With HSE06 + spin-orbit coupling, we obtain for a GaAs/AlxGa1−xAs (x = 0.8125) heterostructure (substrate: GaAs(001)) a conduction band discontinuity ΔEc (positive if higher in Al0.8125Ga0.1875As) of 0.189 eV, a valence band discontinuity ΔEv (positive if higher in GaAs) of 0.474 eV, a computed bandgap of GaAs of 1.30 eV and a computed bandgap of Al0.8125Ga0.1875As of 1.97 eV.
Calculations on Al0.5Ga0.5As/Al0.9375Ga0.0625As0.9375P0.0625 on Al0.5Ga0.5As(001) with HSE06 + spin-orbit coupling yield a conduction band discontinuity ΔEc (positive if higher in Al0.9375Ga0.0625As0.9375P0.0625) of -0.258 eV, a valence band discontinuity ΔEv (positive if higher in Al0.5Ga0.5As) of 0.276 eV, a computed bandgap of Al0.5Ga0.5As of 1.96 eV and a computed bandgap of Al0.9375Ga0.0625As0.9375P0.0625 of 1.97 eV.
Calculations on a GaSb/In0.25Al0.4375Ga0.3125As0.5625Sb0.4375 heterostructure (substrate: GaSb(001)) with HSE06 + spin-orbit coupling yield a conduction band discontinuity ΔEc (positive if higher in In0.25Al0.4375Ga0.3125As0.5625Sb0.4375) of -0.113 eV, a valence band discontinuity ΔEv (positive if higher in GaSb) of 0.410 eV, a computed bandgap of GaSb of 0.589 eV and a computed bandgap of In0.25Al0.4375Ga0.3125As0.5625Sb0.4375 of 0.886 eV.
Calculations on an Al0.75Ga0.25As0.875Sb0.125/GaAs heterostructure (substrate: GaAs0.875Sb0.125(001)) with HSE06 + spin-orbit coupling yield a conduction band discontinuity ΔEc (positive if higher in GaAs) of -0.320 eV, a valence band discontinuity ΔEv (positive if higher in Al0.75Ga0.25As0.875Sb0.125) of -0.251 eV, a computed bandgap of Al0.75Ga0.25As0.875Sb0.125 of 1.74 eV and a computed bandgap of GaAs of 1.16 eV.
Calculations on a GaAs/In0.5625Al0.4375As0.5P0.5 heterostructure (substrate: GaAs(001)) with HSE06 + spin-orbit coupling yield a conduction band discontinuity ΔEc (positive if higher in In0.5625Al0.4375As0.5P0.5) of 0.239 eV, a valence band discontinuity ΔEv (positive if higher in GaAs) of 0.330 eV, a computed bandgap of GaAs of 1.30 eV and a computed bandgap of In0.5625Al0.4375As0.5P0.5 of 1.87 eV.
Calculations on an AlxGa1−xSb (x = 0.9375)/InxGa1−xSb (x = 0.25) heterostructure (substrate: InAs(001)) with HSE06 + spin-orbit coupling yield a conduction band discontinuity ΔEc (positive if higher in In0.25Ga0.75Sb) of -0.489 eV, a valence band discontinuity ΔEv (positive if higher in Al0.9375Ga0.0625Sb) of -0.487 eV, a computed bandgap of Al0.9375Ga0.0625Sb of 1.39 eV and a computed bandgap of In0.25Ga0.75Sb of 0.411 eV.
With HSE06 + spin-orbit coupling, we obtain for a CdxZn1−xO (x = 0.125)/MgxZn1−xO (x = 0.1875) heterostructure (substrate: GaN(0001)) a conduction band discontinuity ΔEc (positive if higher in Mg0.1875Zn0.8125O) of 0.575 eV, a computed bandgap of Cd0.125Zn0.875O of 2.10 eV and a computed bandgap of Mg0.1875Zn0.8125O of 2.84 eV.
Calculations on Zn0.1875Cd0.8125Te/CdTe on CdTe(001) with HSE06 + spin-orbit coupling yield a conduction band discontinuity ΔEc (positive if higher in CdTe) of -0.0494 eV, a valence band discontinuity ΔEv (positive if higher in Zn0.1875Cd0.8125Te) of 0.0313 eV, a computed bandgap of Zn0.1875Cd0.8125Te of 1.28 eV and a computed bandgap of CdTe of 1.27 eV.
With HSE06 + spin-orbit coupling, we obtain for an InxGa1−xP (x = 0.5)/In0.375Al0.625As0.6875P0.3125 heterostructure (substrate: GaAs(001)) a conduction band discontinuity ΔEc (positive if higher in In0.375Al0.625As0.6875P0.3125) of 0.0271 eV, a valence band discontinuity ΔEv (positive if higher in In0.5Ga0.5P) of -0.117 eV, a computed bandgap of In0.5Ga0.5P of 1.94 eV and a computed bandgap of In0.375Al0.625As0.6875P0.3125 of 1.85 eV.
Calculations on an In0.1875Al0.125Ga0.6875As/Al0.625Ga0.375As0.8125Sb0.1875 heterostructure (substrate: GaAs(001)) with HSE06 + spin-orbit coupling yield a conduction band discontinuity ΔEc (positive if higher in Al0.625Ga0.375As0.8125Sb0.1875) of 0.275 eV, a valence band discontinuity ΔEv (positive if higher in In0.1875Al0.125Ga0.6875As) of 0.0374 eV, a computed bandgap of In0.1875Al0.125Ga0.6875As of 1.23 eV and a computed bandgap of Al0.625Ga0.375As0.8125Sb0.1875 of 1.54 eV.
With HSE06 + spin-orbit coupling, we obtain for GaAs/In0.25Al0.0625Ga0.6875As on GaAs(001) a conduction band discontinuity ΔEc (positive if higher in In0.25Al0.0625Ga0.6875As) of -0.179 eV, a valence band discontinuity ΔEv (positive if higher in GaAs) of -0.0705 eV, a computed bandgap of GaAs of 1.30 eV and a computed bandgap of In0.25Al0.0625Ga0.6875As of 1.05 eV.
Calculations on an AlxGa1−xAs (x = 0.6875)/Ge heterostructure (substrate: GaAs(110)) with HSE06 + spin-orbit coupling (remark: this method failed a lab check: barrier for electrons) yield a conduction band discontinuity ΔEc (positive if higher in Ge) of -0.195 eV.
With a dielectric-dependent hybrid + spin-orbit coupling, we obtain for a BiGaxSc1−xO3 (x = 0.75)/LaxY1−xScO3 (x = 0.5) heterostructure (substrate: KNbO3(001)) (remark: this method failed a lab check: barrier for electrons) a conduction band discontinuity ΔEc (positive if higher in La0.5Y0.5ScO3) of 2.12 eV.